First-principles data

1. V_O in amorphous In-Si-O (In:Si = 14:1 at. ratio), averaged over 3 sites with 2 In and 1 Si around the O site: HSE06 (remark: a learned potential made the glass; not checked against measurements; the RPA puts such levels lower in energy; leaves out sites that trap nothing; some of its traps are shallow in r2SCAN, and may ionise in a larger cell) (2+/0) level's depth below the conduction band minimum -1.38 eV, energy separation E_C − E_T for the +2/0 transition, each charge state having made any downhill hop -0.73 eV
2. the reaction Co(Me-amd)2* → Co(Me-amd)* + Me-amd* on Si-terminated CoSi2(111) precovered with 2.0 Me-amd per nm², 1.49 nm² cell, Me-amd: N,N'-dimethylacetamidinate: harmonic transition-state theory on r²SCAN+rVV10//rev-vdW-DF2 (remark: the same calculation in rev-vdW-DF2 missed its lab check on clean surfaces' barriers; the layer rearranges into a higher form than its reference, and a lower one may exist; no saddle was found on the path; may be too fast, as any rise to the separated fragments isn't counted; may be bound too weakly, as this method favours another spin) log10 of the forward rate constant in s⁻¹ at 200 °C 12.8, log10 of the forward rate constant in s⁻¹ at 300 °C 12.9, log10 of the forward rate constant in s⁻¹ at 400 °C 12.9, log10 γ (reaction probability per gas-phase collision with the surface, no blocking by the layer, 300 °C) 0.0
3. bare Ge(111)-(2×2) surface with adatoms, reaction BCl3(g) → BCl2* + Cl* (dissociative adsorption; BCl2 goes to the Ge rest atom and Cl to the Ge adatom) at an adatom and the nearest rest atom (bare Ge and bare Ge), 1.66 nm² supercell: transition-state theory on r²SCAN+rVV10 (remark: this method missed its lab check on barriers) log10 of the rate constant in s⁻¹ from the adsorbed state at 300 °C 9.2, log10 of the rate constant in s⁻¹ from the adsorbed state at 400 °C 9.8, log10 of the rate constant in s⁻¹ from the adsorbed state at 500 °C 10.2
4. pristine aluminum (111) substrate, surface Al atom (bonded to 2 Al, and to 2 F and N of the adsorbate; 1.4 Å above the adsorbate-free surface's top heavy atom) beside reacted NF3 (split into N (on Al) and 3 × F (on Al)), 0.91 nm⁻² coverage: r²SCAN ΔSCF on r²SCAN+rVV10 geometries (remark: its lab check passed, but had no case like this; other products may be lower) E_B(Al 2p3/2) (E_F = 0, calibrated to one experimental line) 73.76 eV, Al 2p3/2 binding energy shift relative to the substrate peak 1.11 eV, initial-state component of the Al 2p3/2 binding energy shift with respect to the substrate line 0.20 eV, Al 2p3/2 XPS shift due to final-state effects, measured from the substrate's own peak 0.91 eV
5. 6-coordinate surface site on α-AlF3(01-12), ligand transfer F* + Al(C2H5)3 → C2H5* + AlF(C2H5)2, which hands C2H5 to a top Al atom (originally bonded to 6 F), 1.92 nm² supercell: RPBE//r²SCAN+rVV10 (remark: not checked against measurements; the product has a lower form) reaction energy ΔE = E(separated products) − E(separated reactants) 1.23 eV, desorption energy (E_des) of the gas-phase product 0.67 eV
6. monoclinic ZrO2 [P21/c], Ir on Zr's site, charge -2, spin 1/2, about C1 symmetry, nucleus: Zr with 7 O at 2.05 to 2.34 Å, 3.63 Å from the atom with the most spin: PBEsol on HSE06 geometries (remark: hardly checked against measurements for such a metal; this charge is never the stable one; the isotropic part is numerically unsure by about 3 MHz; the isotropic part lacks core polarization) a_iso(⁹¹Zr) -11.0 MHz
7. *SiI2 → *SiI + *I on Mo5Si3(110) (Si-terminated): rev-vdW-DF2 Si–I distance in the transition state, breaking bond 2.77 Å, ν_imag of the transition state (magnitude, slab frozen) 39 cm^-1, total net Bader charge of the adsorbed species in the TS geometry -0.32 e, ΔZPE‡ (forward) -0.01 eV
8. gaseous Zr(CF3)Cl3, name: trichloro(trifluoromethyl)zirconium: G0W0@ωB97X-D3(BJ)//ωB97X-D3(BJ) (remark: not checked against measurements) binding energy of occupied level 1, counted from the highest, with levels of like energy grouped 11.4 eV, binding energy of occupied level 2, counted from the highest, with levels of like energy grouped 12.4 eV, binding energy of occupied level 3, counted from the highest, with levels of like energy grouped 12.7 eV, binding energy of occupied level 4, counted from the highest, with levels of like energy grouped 13.2 eV, binding energy of occupied level 5, counted from the highest, with levels of like energy grouped 13.9 eV, binding energy of occupied level 6, counted from the highest, with levels of like energy grouped 15.1 eV
9. HfZrO4 [Pc], W on Hf's site next to Y on Zr's site, polar orthorhombic phase, Hf and Zr in alternate (001) planes, charge -1, spin 1, about C1 symmetry, nucleus: Hf with 7 O at 2.03 to 2.26 Å, 3.48 Å from the atom with the most spin: r²SCAN on HSE06 geometries Voronoi spin population of the atom 0.004 electrons
10. the reaction BH3* → BH2* + H* on Mo(321) precovered with 7.2 Br per nm², 1.11 nm² cell: rev-vdW-DF2 (remark: this method missed its lab check on clean surfaces' barriers) activation energy (E_a) relative to the adsorbed reactant state 0.04 eV, E_a,rev (from separately adsorbed products) 0.53 eV, ΔE_a,app (covered − clean), with gas-phase reference states 0.47 eV
11. the aqueous reaction SiF3(AsH2) + H2O2 → SiF3(OAsH2) + H2O, undissociated molecules at 1 mol/L in pure water, no explicit solvent: ωB97M-V/SMD//B3LYP-D4 (remark: checked against only a few measurements) Δ_rG(25 °C) -390.3 kJ mol⁻¹, electronic energy difference ΔE_el (products minus reactants) -406.4 kJ mol⁻¹
12. amorphous phase of In-Ga-Zn-O with 3:2:1 cation stoichiometry, O atom (bonded to 2 In and 1 Ga; 3.01 Å from the defect) at an O vacancy (charge 0; the missing O was bonded to 3 In and 1 Ga; nearest metals Ga at 1.6 Å, In at 2.0 Å, In at 2.6 Å, In at 2.6 Å and In at 3.6 Å): HSE06 on r²SCAN geometries (remark: such values missed their lab check; a learned potential made the glass) oxygen-17 quadrupolar coupling C_Q 6.32 MHz
13. pristine platinum (111) substrate, Cl atom (in Cl3Si; bonded to Si; one of 2 alike) of reacted SiHCl3 (split into Cl3Si (on Pt) and H (on Pt)), 0.94 nm⁻² coverage: r²SCAN on r²SCAN+rVV10 geometries (remark: other products may be lower) ground-state q_Bader(Cl) -0.72 e, Bader charge on Cl in the core-hole state, including the charge of the hole -0.03 e, adsorbate Bader electron gain in the core-hole state (overstates charge transfer) 0.59
14. theta-aluminium oxide, Si atom occupying an Al lattice site, charge 0, spin 1/2, on the Al site with 4 O at a mean 1.77 Å, about C1 symmetry, nucleus: Al with 6 O at 1.82 to 2.01 Å, 3.28 Å from the atom with the most spin: PBEsol on HSE06 geometries (remark: this charge is never the stable one; the isotropic part lacks core polarization) ²⁷Al isotropic hyperfine coupling constant 99.4 MHz, ²⁷Al dipolar hyperfine coupling b (A_∥ = a_iso + 2b) 3.36 MHz
15. the gas-phase ion-pair formation e⁻ + GaCl2(iPr-amd) → GaCl(iPr-amd)⁺ + Cl⁻ + e⁻, iPr-amd: N,N'-diisopropylacetamidinato: ωB97M-V//ωB97X-D3(BJ) (remark: not checked against measurements) 0 K thermochemical limit for the reaction 6.83 eV
16. Ru self-diffusion along the coincidence interface of Ru(0001) with Ti-terminated TiN(111), lattices matched 16:13 by surface cells, in-plane rotation 13.9°, TiN lattice strained to fit by 0.3% and 0.3%: RPBE (remark: the same calculation in r2SCAN missed its lab check; an idealized interface) activation energy for diffusion along [2-1-10] (including any defect formation energy) 3.70 eV, activation energy for diffusion along [01-10] (including any defect formation energy) 3.70 eV, activation energy in the easiest direction minus the bulk value -1.20 eV
17. rearranged form of fluorinated wurtzite ZnO(10-10), with F, recoil ejection of ZnF from the surface, kick along the outward normal to the group ZnF as a whole with ligands that it shared with its neighbours, which has 3 Zn-F, 1 Zn-O and 1 F-Zn bonds to the surface and whose Zn lies 1.34 Å below the highest atom, 1.34 nm² cell at 0 K, one trajectory after a recoil of 6.119 eV, the departing fragment being the kicked atoms with any ligands that hung on them, less any that have broken away: r²SCAN molecular dynamics (remark: may be off, as the trajectory didn't conserve energy well) largest surface-ward force on the departing fragment 4.16 eV/Å, vertical rise of the escaping fragment at the force maximum 0.46 Å
18. polar orthorhombic (Pca21) ZrO2 with Y on 6.25% of the cation sites and V on 6.25% of the cation sites, stress-free, one quasi-random Zr28Y2V2O64 cell, uniform polarization reversal through the tetragonal structure: r²SCAN+rVV10 (remark: not checked against measurements; the path passes a structure below both polar states; probably an upper bound) activation barrier for ferroelectric switching 5.7 meV per formula unit
19. one Cd atom on free-standing monolayer 1H-WS2 with O in place of one S of the upper face: rev-vdW-DF2 on r²SCAN+rVV10 geometries (remark: not checked against measurements) out-of-plane diffusion barrier across the sheet from the top side, from the landing site 8.67 eV, permeation barrier through the sheet from the lower side, relative to the adsorption site where the atom lands 8.56 eV
20. α-cristobalite SiO2(101) slab terminated by 2.4 Me3SiO and 2.4 OH groups per nm² of surface, N atom (in a molecule with no bond to the surface; bonded to H, N and C; donating an H bond to O) of intact adsorbed benzotriazole, 0.61 nm⁻² coverage: r²SCAN ΔSCF on r²SCAN+rVV10 geometries (remark: its lab check passed, but had no case like this; one of several forms of this termination) E_B(N 1s) (adsorbate-free surface E_vac = 0, calibrated to one experimental line) 406.01 eV
21. C on Si's site near the interface of nitrided SiO2 on the polar faces of 4H-SiC, 0.7 Å into the 4H-SiC from interface 1, the Si face, (0001), of 4H-SiC against nitrided SiO2, at a site bonded to 3 C + 1 N: TASK (remark: one site in one model; a metastable level in HSE06; the same calculation in HSE06 missed its lab check) E(0/-1) − E_V in terms of the 4H-SiC valence band edge 2.31 eV, E(-1/-2) − E_V in terms of the 4H-SiC valence band edge 2.77 eV
22. amorphous Ga-Zn oxide (Ga:Zn = 1:2), 24 Ga atoms, defect-free, quenched sample 6: r²SCAN with semicore states (remark: such values missed their lab check; a learned potential made the glass) all-site mean magnitude of C_Q (eQV_zz/h) for ⁷¹Ga 17.2 MHz, mean abs(C_Q) of ⁷¹Ga (20 sites, Ga–O CN = 4) 16.8 MHz, mean abs(C_Q) of ⁷¹Ga (4 sites, Ga–O CN = 5) 18.9 MHz
23. H2O2(ad) → OOH(ad) + H(ad) on EtCp/Rh(111) (EtCp precoverage 1.9 × 10¹⁴ cm⁻²), supercell area of 1.57 nm²: harmonic transition-state theory on RPBE//rev-vdW-DF2 (remark: any barrier to entering the layer is left out; may be too fast, as any rise to the separated fragments isn't counted; a reactant or product has no intact minimum) log10 γ (reaction probability per gas-phase collision with the surface, no blocking by the layer, 300 °C) -5.6
24. gaseous P(SH), name: (sulfanyl)phosphorus: binary-encounter-Bethe (BEB) theory on G0W0 levels//ωB97X-D3(BJ) (remark: not checked against measurements; a ground state's spin is unsure) 70 eV total electron ionisation (EI) cross-section 8.17 Å², 100 eV total electron ionisation (EI) cross-section 7.51 Å², 200 eV total electron ionisation (EI) cross-section 5.49 Å², 500 eV total electron ionisation (EI) cross-section 3.02 Å², 1000 eV total electron ionisation (EI) cross-section 1.78 Å²